DFT results

r2SCAN + Boltzmann transport with a constant relaxation time run on intermetallic CaPdSn2 (space group Cmcm, No. 63), r2SCAN structure, axes a < c < b (remark: this method missed its lab check on Hall coefficients for a constant mean free path; a component's sign depends on the scattering that is assumed) finished: normal Hall coefficient at 295 K (low field along a, negative for n-type conduction) = 1.93 ×10⁻¹⁰ m³/C, ordinary RH (B ∥ b, B → 0, 295 K) = 3.72 ×10⁻¹⁰ m³/C, 295 K low-field ordinary Hall coefficient (B along c, electrons negative, holes positive) = 4.69 ×10⁻¹⁰ m³/C, ordinary Hall coefficient R0 in the weak-field limit at 295 K, averaged over directions (negative for electron-like carriers) = 3.44 ×10⁻¹⁰ m³/C
r2SCAN + Boltzmann transport with a constant mean free path run on lutetium copper antimonide (LuCuSb2) (space group P4/nmm, No. 129), r2SCAN structure (remark: this method missed its lab check; the mean Hall coefficient's sign depends on the scattering that is assumed; the bands' parts of the mean Hall coefficient nearly cancel, so unequal scattering could change even its sign; so anisotropic that a polycrystal's value can lie far from the mean) finished: normal Hall coefficient at 295 K (low field along a, negative for n-type conduction) = -0.445 ×10⁻¹⁰ m³/C, 295 K low-field ordinary Hall coefficient (B along c, electrons negative, holes positive) = 1.77 ×10⁻¹⁰ m³/C, ordinary Hall coefficient R0 in the weak-field limit at 295 K, averaged over directions (negative for electron-like carriers) = 0.293 ×10⁻¹⁰ m³/C
r2SCAN with spin–orbit coupling + Boltzmann transport with a constant mean free path run on intermetallic Ca5Au2 (space group C2/c, No. 15), r2SCAN structure, axes b < c < a (remark: the same calculation in r2SCAN missed its lab check; the mean Hall coefficient's sign depends on the scattering that is assumed) finished: ordinary Hall coefficient R0 in the weak-field limit at 295 K, averaged over directions (negative for electron-like carriers) = -0.190 ×10⁻¹⁰ m³/C
r2SCAN + Boltzmann transport with electron-phonon scattering run on AlB2-type magnesium diboride (space group P6/mmm, No. 191) (remark: this method missed its lab check on Hall coefficients for a constant mean free path) finished: normal Hall coefficient at 295 K (low field along a, negative for n-type conduction) = -0.458 ×10⁻¹⁰ m³/C, 295 K low-field ordinary Hall coefficient (B along c, electrons negative, holes positive) = 1.69 ×10⁻¹⁰ m³/C, ordinary Hall coefficient R0 in the weak-field limit at 295 K, averaged over directions (negative for electron-like carriers) = 0.258 ×10⁻¹⁰ m³/C, μ_Hall (295 K, e-ph scattering only, from direction-averaged quantities) = 4.1 cm²/Vs
LAK + Boltzmann transport with a constant mean free path run on La2C2Cl (space group C2/c, No. 15), r2SCAN structure, axes b < c < a (remark: the same calculation in r2SCAN missed its lab check; the mean Hall coefficient's sign depends on the scattering that is assumed; so anisotropic that a polycrystal's value can lie far from the mean; numerically unsure, as it hardly conducts in one direction) finished: ordinary Hall coefficient R0 in the weak-field limit at 295 K, averaged over directions (negative for electron-like carriers) = 15.8 ×10⁻¹⁰ m³/C
HSE06 + Boltzmann transport with a constant relaxation time run on A15 V3Sb (space group Pm-3n, No. 223), r2SCAN structure (remark: the same calculation in r2SCAN missed its lab check on Hall coefficients for a constant mean free path; this method found a gap on its coarse mesh, which may be false) finished: normal Hall coefficient at 295 K (low field, negative for n-type conduction) = -10.3 ×10⁻¹⁰ m³/C
r2SCAN + Boltzmann transport with a constant mean free path run on CaNiN (calcium nickel nitride) (space group P42/mmc, No. 131), r2SCAN structure (remark: this method missed its lab check; a component's sign depends on the scattering that is assumed; so anisotropic that a polycrystal's value can lie far from the mean; numerically unsure, as it hardly conducts in one direction) finished: normal Hall coefficient at 295 K (low field along a, negative for n-type conduction) = 3.12 ×10⁻¹⁰ m³/C, 295 K low-field ordinary Hall coefficient (B along c, electrons negative, holes positive) = -0.077 ×10⁻¹⁰ m³/C, ordinary Hall coefficient R0 in the weak-field limit at 295 K, averaged over directions (negative for electron-like carriers) = 2.05 ×10⁻¹⁰ m³/C
PBEsol + Boltzmann transport with a constant relaxation time run on NbSiAs (space group P4/nmm, No. 129), r2SCAN structure (remark: the same calculation in r2SCAN missed its lab check on Hall coefficients for a constant mean free path; the mean Hall coefficient's sign depends on the scattering that is assumed) finished: normal Hall coefficient at 295 K (low field along a, negative for n-type conduction) = -12.8 ×10⁻¹⁰ m³/C, 295 K low-field ordinary Hall coefficient (B along c, electrons negative, holes positive) = -8.80 ×10⁻¹⁰ m³/C, ordinary Hall coefficient R0 in the weak-field limit at 295 K, averaged over directions (negative for electron-like carriers) = -11.4 ×10⁻¹⁰ m³/C
LAK + Boltzmann transport with a constant mean free path run on Ni3Sn2 (space group Pnma), r2SCAN structure, axes b < a < c (remark: the same calculation in r2SCAN missed its lab check) finished: normal Hall coefficient at 295 K (low field along a, negative for n-type conduction) = 1.11 ×10⁻¹⁰ m³/C, ordinary RH (B ∥ b, B → 0, 295 K) = 2.65 ×10⁻¹⁰ m³/C, 295 K low-field ordinary Hall coefficient (B along c, electrons negative, holes positive) = -0.270 ×10⁻¹⁰ m³/C, ordinary Hall coefficient R0 in the weak-field limit at 295 K, averaged over directions (negative for electron-like carriers) = 1.16 ×10⁻¹⁰ m³/C
r2SCAN with spin–orbit coupling + Boltzmann transport with a constant mean free path run on Pb2P3O10 (space group Cm), r2SCAN structure, axes c < a < b (remark: the same calculation in r2SCAN missed its lab check; a component's sign depends on the scattering that is assumed; so anisotropic that a polycrystal's value can lie far from the mean) finished: ordinary Hall coefficient R0 in the weak-field limit at 295 K, averaged over directions (negative for electron-like carriers) = 5.19 ×10⁻¹⁰ m³/C
r2SCAN + Boltzmann transport with a constant mean free path run on intermetallic Y3Tl5 (space group Cmcm, No. 63), r2SCAN structure, axes b < a < c (remark: this method missed its lab check; a component's sign depends on the scattering that is assumed; the bands' parts of the mean Hall coefficient nearly cancel, so unequal scattering could change even its sign) finished: normal Hall coefficient at 295 K (low field along a, negative for n-type conduction) = 1.51 ×10⁻¹⁰ m³/C, ordinary RH (B ∥ b, B → 0, 295 K) = -5.86 ×10⁻¹⁰ m³/C, 295 K low-field ordinary Hall coefficient (B along c, electrons negative, holes positive) = -3.37 ×10⁻¹⁰ m³/C, ordinary Hall coefficient R0 in the weak-field limit at 295 K, averaged over directions (negative for electron-like carriers) = -2.57 ×10⁻¹⁰ m³/C
r2SCAN + Boltzmann transport with a constant mean free path run on Nb3S4 (space group P63/m), r2SCAN structure (remark: this method missed its lab check; the mean Hall coefficient's sign depends on the scattering that is assumed; so anisotropic that a polycrystal's value can lie far from the mean) finished: normal Hall coefficient at 295 K (low field along a, negative for n-type conduction) = 1.91 ×10⁻¹⁰ m³/C, 295 K low-field ordinary Hall coefficient (B along c, electrons negative, holes positive) = 20.1 ×10⁻¹⁰ m³/C, ordinary Hall coefficient R0 in the weak-field limit at 295 K, averaged over directions (negative for electron-like carriers) = 7.99 ×10⁻¹⁰ m³/C
r2SCAN with spin–orbit coupling + Boltzmann transport with a constant relaxation time run on MgPt5As (space group P4/mmm), r2SCAN structure (remark: the same calculation in r2SCAN missed its lab check on Hall coefficients for a constant mean free path) finished: normal Hall coefficient at 295 K (low field along a, negative for n-type conduction) = 6.89 ×10⁻¹⁰ m³/C, 295 K low-field ordinary Hall coefficient (B along c, electrons negative, holes positive) = 1.37 ×10⁻¹⁰ m³/C, ordinary Hall coefficient R0 in the weak-field limit at 295 K, averaged over directions (negative for electron-like carriers) = 5.05 ×10⁻¹⁰ m³/C
PBEsol + Boltzmann transport with a constant relaxation time run on intermetallic K6ZnBi5 (space group Pmmn, No. 59), r2SCAN structure, axes a < c < b (remark: the same calculation in r2SCAN missed its lab check on Hall coefficients for a constant mean free path; without dispersion, so weakly bound layers or chains may lie too far apart; its Fermi surface is small, so slight doping could change this greatly; the mean Hall coefficient's sign depends on the scattering that is assumed; so anisotropic that a polycrystal's value can lie far from the mean; numerically unsure, as it hardly conducts in one direction) finished: normal Hall coefficient at 295 K (low field along a, negative for n-type conduction) = -834 ×10⁻¹⁰ m³/C, ordinary RH (B ∥ b, B → 0, 295 K) = -35.3 ×10⁻¹⁰ m³/C, 295 K low-field ordinary Hall coefficient (B along c, electrons negative, holes positive) = -16.3 ×10⁻¹⁰ m³/C, ordinary Hall coefficient R0 in the weak-field limit at 295 K, averaged over directions (negative for electron-like carriers) = -295 ×10⁻¹⁰ m³/C
PBEsol + Boltzmann transport with a constant relaxation time run on 6R-CaSi2 (space group R-3m), r2SCAN structure (remark: the same calculation in r2SCAN missed its lab check on Hall coefficients for a constant mean free path; so anisotropic that a polycrystal's value can lie far from the mean) finished: normal Hall coefficient at 295 K (low field along a, negative for n-type conduction) = 7.65 ×10⁻¹⁰ m³/C, 295 K low-field ordinary Hall coefficient (B along c, electrons negative, holes positive) = -8.92 ×10⁻¹⁰ m³/C, ordinary Hall coefficient R0 in the weak-field limit at 295 K, averaged over directions (negative for electron-like carriers) = 2.12 ×10⁻¹⁰ m³/C
PBEsol + Boltzmann transport with a constant mean free path run on intermetallic ScAu2In (space group Fm-3m, No. 225), r2SCAN structure (remark: the same calculation in r2SCAN missed its lab check; the mean Hall coefficient's sign depends on the scattering that is assumed) finished: normal Hall coefficient at 295 K (low field, negative for n-type conduction) = 1.08 ×10⁻¹⁰ m³/C
PBEsol + Boltzmann transport with a constant mean free path run on Nb3B3C (space group Cmcm, No. 63), r2SCAN structure, axes c < a < b (remark: the same calculation in r2SCAN missed its lab check; so anisotropic that a polycrystal's value can lie far from the mean) finished: normal Hall coefficient at 295 K (low field along a, negative for n-type conduction) = -4.58 ×10⁻¹⁰ m³/C, ordinary RH (B ∥ b, B → 0, 295 K) = -1.10 ×10⁻¹⁰ m³/C, 295 K low-field ordinary Hall coefficient (B along c, electrons negative, holes positive) = -4.24 ×10⁻¹⁰ m³/C, ordinary Hall coefficient R0 in the weak-field limit at 295 K, averaged over directions (negative for electron-like carriers) = -3.31 ×10⁻¹⁰ m³/C
HSE06 + Boltzmann transport with a constant mean free path run on nickel palladium telluride (NiPd2Te2) (space group Ibam, No. 72), r2SCAN structure, axes c < a < b (remark: the same calculation in r2SCAN missed its lab check; the mean Hall coefficient's sign depends on the scattering that is assumed) finished: normal Hall coefficient at 295 K (low field along a, negative for n-type conduction) = -0.259 ×10⁻¹⁰ m³/C, ordinary RH (B ∥ b, B → 0, 295 K) = -4.05 ×10⁻¹⁰ m³/C, 295 K low-field ordinary Hall coefficient (B along c, electrons negative, holes positive) = -0.338 ×10⁻¹⁰ m³/C, ordinary Hall coefficient R0 in the weak-field limit at 295 K, averaged over directions (negative for electron-like carriers) = -1.55 ×10⁻¹⁰ m³/C
LAK + Boltzmann transport with a constant mean free path run on ZrAl3-type MgPd3, r2SCAN structure (remark: the same calculation in r2SCAN missed its lab check; the mean Hall coefficient's sign depends on the scattering that is assumed) finished: normal Hall coefficient at 295 K (low field along a, negative for n-type conduction) = 0.928 ×10⁻¹⁰ m³/C, 295 K low-field ordinary Hall coefficient (B along c, electrons negative, holes positive) = -0.383 ×10⁻¹⁰ m³/C, ordinary Hall coefficient R0 in the weak-field limit at 295 K, averaged over directions (negative for electron-like carriers) = 0.491 ×10⁻¹⁰ m³/C
PBEsol + Boltzmann transport with a constant relaxation time run on rhodium boride (Rh2B) (space group Pnma, No. 62), r2SCAN structure, axes b < a < c (remark: the same calculation in r2SCAN missed its lab check on Hall coefficients for a constant mean free path; a component's sign depends on the scattering that is assumed) finished: normal Hall coefficient at 295 K (low field along a, negative for n-type conduction) = 0.092 ×10⁻¹⁰ m³/C, ordinary RH (B ∥ b, B → 0, 295 K) = -1.78 ×10⁻¹⁰ m³/C, 295 K low-field ordinary Hall coefficient (B along c, electrons negative, holes positive) = 2.41 ×10⁻¹⁰ m³/C, ordinary Hall coefficient R0 in the weak-field limit at 295 K, averaged over directions (negative for electron-like carriers) = 0.239 ×10⁻¹⁰ m³/C
r2SCAN with spin–orbit coupling + Boltzmann transport with a constant relaxation time run on Zr5GeSb3 (space group P63/mcm), r2SCAN structure (remark: the same calculation in r2SCAN missed its lab check on Hall coefficients for a constant mean free path) finished: normal Hall coefficient at 295 K (low field along a, negative for n-type conduction) = -23.0 ×10⁻¹⁰ m³/C, 295 K low-field ordinary Hall coefficient (B along c, electrons negative, holes positive) = -10.0 ×10⁻¹⁰ m³/C, ordinary Hall coefficient R0 in the weak-field limit at 295 K, averaged over directions (negative for electron-like carriers) = -18.7 ×10⁻¹⁰ m³/C
r2SCAN with spin–orbit coupling + Boltzmann transport with a constant relaxation time run on intermetallic MgAg2Zn (space group Fm-3m, No. 225), r2SCAN structure (remark: the same calculation in r2SCAN missed its lab check on Hall coefficients for a constant mean free path) finished: normal Hall coefficient at 295 K (low field, negative for n-type conduction) = 0.190 ×10⁻¹⁰ m³/C
r2SCAN + Boltzmann transport with electron-phonon scattering run on B20 PtAl (space group P213) (remark: this method missed its lab check on Hall coefficients for a constant mean free path; may not be converged) finished: normal Hall coefficient at 295 K (low field, negative for n-type conduction) = 1.22 ×10⁻¹⁰ m³/C, μ_Hall (T = 295 K, e-ph scattering only) = 5.4 cm²/Vs
PBEsol + Boltzmann transport with a constant relaxation time run on rutile-type osmium(IV) oxide, r2SCAN structure (remark: the same calculation in r2SCAN missed its lab check on Hall coefficients for a constant mean free path; a component's sign depends on the scattering that is assumed) finished: normal Hall coefficient at 295 K (low field along a, negative for n-type conduction) = 0.576 ×10⁻¹⁰ m³/C, 295 K low-field ordinary Hall coefficient (B along c, electrons negative, holes positive) = -1.16 ×10⁻¹⁰ m³/C, ordinary Hall coefficient R0 in the weak-field limit at 295 K, averaged over directions (negative for electron-like carriers) = -0.004 ×10⁻¹⁰ m³/C
r2SCAN with spin–orbit coupling + Boltzmann transport with a constant relaxation time run on A15 V3Ir, r2SCAN structure (remark: the same calculation in r2SCAN missed its lab check on Hall coefficients for a constant mean free path; the mean Hall coefficient's sign depends on the scattering that is assumed) finished: normal Hall coefficient at 295 K (low field, negative for n-type conduction) = 0.384 ×10⁻¹⁰ m³/C
PBEsol + Boltzmann transport with a constant relaxation time run on zirconium rhenium silicide (ZrReSi) (space group P-62m, No. 189), r2SCAN structure (remark: the same calculation in r2SCAN missed its lab check on Hall coefficients for a constant mean free path; so anisotropic that a polycrystal's value can lie far from the mean) finished: normal Hall coefficient at 295 K (low field along a, negative for n-type conduction) = 5.17 ×10⁻¹⁰ m³/C, 295 K low-field ordinary Hall coefficient (B along c, electrons negative, holes positive) = 24.6 ×10⁻¹⁰ m³/C, ordinary Hall coefficient R0 in the weak-field limit at 295 K, averaged over directions (negative for electron-like carriers) = 11.7 ×10⁻¹⁰ m³/C
HSE06 + Boltzmann transport with a constant relaxation time run on C14 Laves phase CsNa2 (space group P63/mmc, No. 194), r2SCAN structure (remark: the same calculation in r2SCAN missed its lab check on Hall coefficients for a constant mean free path) finished: normal Hall coefficient at 295 K (low field along a, negative for n-type conduction) = -9.11 ×10⁻¹⁰ m³/C, 295 K low-field ordinary Hall coefficient (B along c, electrons negative, holes positive) = 0.966 ×10⁻¹⁰ m³/C, ordinary Hall coefficient R0 in the weak-field limit at 295 K, averaged over directions (negative for electron-like carriers) = -5.75 ×10⁻¹⁰ m³/C
r2SCAN + Boltzmann transport with a constant mean free path run on lanthanum osmium germanide (LaOsGe3) (space group I4mm, No. 107), r2SCAN structure (remark: this method missed its lab check; the bands' parts of the mean Hall coefficient nearly cancel, so unequal scattering could change even its sign) finished: normal Hall coefficient at 295 K (low field along a, negative for n-type conduction) = 0.069 ×10⁻¹⁰ m³/C, 295 K low-field ordinary Hall coefficient (B along c, electrons negative, holes positive) = 1.68 ×10⁻¹⁰ m³/C, ordinary Hall coefficient R0 in the weak-field limit at 295 K, averaged over directions (negative for electron-like carriers) = 0.605 ×10⁻¹⁰ m³/C
HSE06 + Boltzmann transport with a constant mean free path run on barium molybdenum selenide (BaMo3Se3) (space group P63/m, No. 176), r2SCAN structure (remark: the same calculation in r2SCAN missed its lab check; the mean Hall coefficient's sign depends on the scattering that is assumed; may not be converged; so anisotropic that a polycrystal's value can lie far from the mean; numerically unsure, as it hardly conducts in one direction) finished: normal Hall coefficient at 295 K (low field along a, negative for n-type conduction) = -12.1 ×10⁻¹⁰ m³/C, 295 K low-field ordinary Hall coefficient (B along c, electrons negative, holes positive) = -182 ×10⁻¹⁰ m³/C, ordinary Hall coefficient R0 in the weak-field limit at 295 K, averaged over directions (negative for electron-like carriers) = -68.8 ×10⁻¹⁰ m³/C
PBEsol + Boltzmann transport with a constant mean free path run on barium niobium oxide (Ba2Nb5O9) (space group P4/mmm, No. 123), r2SCAN structure (remark: the same calculation in r2SCAN missed its lab check; so anisotropic that a polycrystal's value can lie far from the mean) finished: normal Hall coefficient at 295 K (low field along a, negative for n-type conduction) = -2.98 ×10⁻¹⁰ m³/C, 295 K low-field ordinary Hall coefficient (B along c, electrons negative, holes positive) = -4.71 ×10⁻¹⁰ m³/C, ordinary Hall coefficient R0 in the weak-field limit at 295 K, averaged over directions (negative for electron-like carriers) = -3.56 ×10⁻¹⁰ m³/C
PBEsol + Boltzmann transport with a constant relaxation time run on rocksalt yttrium monoarsenide, r2SCAN structure (remark: the same calculation in r2SCAN missed its lab check on Hall coefficients for a constant mean free path; the mean Hall coefficient's sign depends on the scattering that is assumed) finished: normal Hall coefficient at 295 K (low field, negative for n-type conduction) = -7.46 ×10⁻¹⁰ m³/C
HSE06 + Boltzmann transport with a constant mean free path run on La3Ge3Cl2 (space group C2/m, No. 12), r2SCAN structure, axes b < c < a (remark: the same calculation in r2SCAN missed its lab check; without dispersion, so weakly bound layers or chains may lie too far apart; the mean Hall coefficient's sign depends on the scattering that is assumed; so anisotropic that a polycrystal's value can lie far from the mean) finished: ordinary Hall coefficient R0 in the weak-field limit at 295 K, averaged over directions (negative for electron-like carriers) = 11.9 ×10⁻¹⁰ m³/C